1. BePtPd [P4/mmm]: r2SCAN density 13.73 g/cm³, energy above competing phases 100 meV/atom, cohesive energy 4.98 eV/atom, states at Fermi level 0.59 per eV per atom
2. InBi [P4/nmm]: r2SCAN+rVV10 formation energy -0.03 eV/atom
3. β-Ga₂Se₃: HSE06 theoretical band gap 2.10 eV; vs experiment: band gap = 1.98 eV (β, 300 K, electrical)
4. InPd₂Li [I4/mmm]: phonons alone in r2SCAN, at 300 K mean free path of electrons at 300 K in r2SCAN 27.9 nm
5. ZnMgSe₂ [I4̄2d]: r2SCAN+rVV10 formation energy -1.13 eV/atom
6. CuLaSb₂ [P4/nmm]: r2SCAN+rVV10, from the Fermi surface mean plasma frequency 4.85 eV
7. PdLiH₂ [P4/mmm]: PET-MAD, harmonic (on a structure that the potential relaxed and DFT didn't) lowest optical phonon at Γ (negative if imaginary) by a learned potential 228 cm⁻¹, highest phonon at Γ without the LO shift by a learned potential 1594 cm⁻¹, lowest phonon among the waves that double the cell (negative if imaginary) by a learned potential 71 cm⁻¹, most imaginary phonon (negative, or 0 if there is none) by a learned potential 0 cm⁻¹, top of the phonon spectrum by a learned potential 1654 cm⁻¹, mean phonon frequency by a learned potential 551 cm⁻¹
8. CdK₂I₂F₂ [I4/mmm]: vdW-DF3-opt2 theoretical band gap 2.40 eV
9. BeWN2 [P63mc]: r2SCAN volume 8.9 Å³/atom
10. BeYCsSe₃ [Cmcm]: r2SCAN+rVV10 theoretical band gap 2.47 eV
11. Pb₅Tl₂F₁₂ [I4/mmm]: r2SCAN+rVV10 net magnetic moment 0.00 μB/atom
12. AlGaNa₂Si₂O₈ [P4̄]: r2SCAN formation energy -2.74 eV/atom